First-principles data

Calculations on the reaction MoF6 → MoF5* + F* at a full inhibitor layer of bis(dimethylamino)dimethylsilane (bound by SiMe2(NMe2)2 → SiC4H12N* + C2H6N*; 1.3 per nm²), less one molecule per cell, on bare W(110) (1.48 nm² cell) with optB88-vdW//r2SCAN+rVV10 (remark: not checked against measurements; from a constrained structure, not a true saddle) yield a transition-state energy (relative to the separated reactants) of -3.79 eV and a shift of the transition-state energy by the inhibitor (inhibited less uninhibited surface, each at its best site) of -1.09 eV.
With a collision-limit estimate on ωB97M(2)//PBE0-D3(BJ), we obtain for the gas-phase reaction YBr3 → YBr2 + Br (remark: not checked against measurements) a log10 of an upper bound on the high-pressure rate constant in s⁻¹ (200 °C) of -32.1, a log10 of an upper bound on the high-pressure rate constant in s⁻¹ (300 °C) of -23.5 and a log10 of an upper bound on the high-pressure rate constant in s⁻¹ (400 °C) of -17.5.
Calculations on the reaction O-GaMe2* + N2O → O-GaMe(OMe)* + N2 (oxidant's insertion; following O-H* + GaMe3 → O-GaMe2* + CH4; the grafted Ga is bonded to one O and one OH of the surface) on hydroxylated β-Ga2O3(010), with 5.8 terminal OH and 5.8 bridging OH per nm² (1.37 nm² cell) with transition-state theory on RPBE//r2SCAN+rVV10 (remark: not checked against measurements) yield a log10 of the rate of crossing the barrier in s⁻¹ (from the gas at 1 Torr, per free site, 100 °C) of -28.2, a log10 of the rate of crossing the barrier in s⁻¹ (from the gas at 1 Torr, per free site, 200 °C) of -21.5, a log10 of the rate of crossing the barrier in s⁻¹ (from the gas at 1 Torr, per free site, 300 °C) of -17.2 and a log10 of the rate of crossing the barrier in s⁻¹ (from the gas at 1 Torr, per free site, 400 °C) of -14.1.
With detailed balance with unit sticking on optB88-vdW//rev-vdW-DF2, we obtain for SiCl2I2* on the Si-terminated hexagonal MoSi2(10-11) surface (remark: the same calculation in rev-vdW-DF2 missed its lab check on binding energies) a log10 of the desorption rate constant in s⁻¹ (200 °C) of 9.8, a log10 of the desorption rate constant in s⁻¹ (300 °C) of 11.0 and a log10 of the desorption rate constant in s⁻¹ (400 °C) of 11.8.
Calculations on Ge-Te bond oxidation in an aqueous medium with Br2 as the oxidizing agent (GeTe represented by a GeH2(OH)-TeGeH3 cluster) (3 further explicit waters, etchant at 1 mol/L, multistep oxidation) with ωB97M-V/SMD//B3LYP-D4 (remark: this method missed its lab check; the change with temperature is unreliable; rough, as its top isn't a saddle) yield a Gibbs energy barrier at 80 °C (largest rise from the reactants or any minimum reached first) of 53.7 kJ/mol and a log10 of the Eyring rate per bond in s⁻¹ (80 °C, 1 mol/L of etchant) of 4.9.
With r2SCAN+rVV10, we obtain for H2 adsorbed on a full inhibitor layer of (diethylamino)trimethylsilane (bound by SiMe3(NEt2) + H* → SiC3H9* + C4H11N; 0.7 per nm²) on SiOCH, modeled as methylated amorphous SiO2 with 2.8 Si-CH3 and 1.4 OH per nm² (1.45 nm² cell) (remark: one patch of a glass that a learned potential made; the slab may have a lower form) a change in the cell's dipole moment on adsorption (positive if its positive end points outward) of 0.00 e Å, a zero-point correction to the adsorption energy of 0.05 eV and a harmonic entropy of adsorption (250 °C, 1 bar) of -72 J/(mol K).
Calculations on an O atom (bonded to 2 Ga and 2 Zn; 3.01 Å from the defect) at interstitial H (charge -1; as H on metal; nearest metals In at 1.8 Å, Ga at 2.7 Å, Zn at 2.9 Å, Ga at 2.9 Å and In at 2.9 Å) in InGaZnO4 quenched into the amorphous state at 3 K ps⁻¹ with LAK on r2SCAN geometries (remark: such values missed their lab check; a learned potential made the glass; usually not the lowest form at this charge; includes a lasting rearrangement of the glass) yield a quadrupole coupling C_Q of ¹⁷O of -2.70 MHz.
Calculations on O-doped wurtzite AlN with O on 12.5% of anion sites and charge-compensating vacancies on 4.17% of cation sites (stress-free, Al46N42O6 cell) with r²SCAN (remark: not checked against measurements) yield a lattice constant a of 3.107 Å and a lattice constant c of 4.960 Å.
Calculations on the O atom (of those within 4 Å) whose 1s level changes most at an O vacancy holding one H (charge +1) in In-Ga-Zn oxide (amorphous, 2:1:1 metal atomic ratio) with r²SCAN (remark: such values missed their lab check; a learned potential made the glass; some sites include a lasting rearrangement of the glass) yield a size of the quadrupole coupling C_Q of ¹⁷O (mean over 20 sites) of 3.06 MHz, a size of the quadrupole coupling C_Q of ¹⁷O (lowest of 20 sites) of 0.62 MHz, a size of the quadrupole coupling C_Q of ¹⁷O (highest of 20 sites) of 6.12 MHz, a scatter (1σ) of the size of the quadrupole coupling C_Q of ¹⁷O (over 20 sites) of 1.42 MHz, a size of the quadrupole coupling C_Q of ¹⁷O (mean over the 4 sites where it's bonded to 2 In, 1 Ga and 1 Zn) of 2.73 MHz and a size of the quadrupole coupling C_Q of ¹⁷O (mean over the 3 sites where it's bonded to 2 In and 2 Zn) of 1.47 MHz.
Calculations on the reaction in which peracetic acid oxidizes the Ge–Si bond of the SiGe model cluster Ge(SiH3)(OH)2–SiH3 in water (3 further explicit waters, etchant at 1 mol/L, multistep oxidation) with ωB97M-V/SMD//B3LYP-D4 (remark: this method missed its lab check; ωB97M-V's barriers for Ge and SiGe are far above those from measured etch rates) yield a gas-phase electronic part of the Gibbs energy barrier at 25 °C of -7.6 kJ/mol, a continuum solvation part of the Gibbs energy barrier at 25 °C of 16.5 kJ/mol, a zero-point part of the Gibbs energy barrier at 25 °C of 6.8 kJ/mol, a thermal enthalpy part of the Gibbs energy barrier at 25 °C of -3.2 kJ/mol and an entropic (-TΔS) part of the Gibbs energy barrier at 25 °C of 61.8 kJ/mol.
Calculations on a single Re atom on free-standing graphene with a four-atom hole made by removing one C and the three atoms bonded to it, whose 6 rim atoms each carry one H with RPBE on r2SCAN+rVV10 geometries (remark: the same calculation in r2SCAN+rVV10 missed its lab check) yield an energy relative to an adatom on the pristine sheet (at the transition state for passing through) of -1.25 eV.
Calculations on a Zn atom (bonded to 4 O; 3.40 Å from the defect) at an O vacancy holding one H (charge +1; as H on metal; the missing O was bonded to 1 Ga and 3 Zn; nearest metals Zn at 1.5 Å, Zn at 2.1 Å, Zn at 2.1 Å, Ga at 2.4 Å and Zn at 3.4 Å) in a-Ga-Zn-O (cation ratio Ga:Zn = 1:5) with HSE06 on r2SCAN geometries (remark: such values missed their lab check; a learned potential made the glass) yield a quadrupole coupling C_Q of ⁶⁷Zn of 25.6 MHz.